When the gas-phase protolysis Ir(cod)Cp + HI → Ir(cod)I + CpH (cod: 1,5-cyclooctadiene) is calculated with ωB97X-D3(BJ), the newly formed Ir–I bond distance in product 1 is 2.57 angstrom, the Ir–I Mayer bond order in the first product (new bond) is 0.88, the Hirshfeld charge of Ir in the first product is 0.19 e, the distance between the newly bonded H and C atoms in the second product is 1.11 angstrom and the BO_Mayer(H–C) of the new bond in product 2 is 0.92.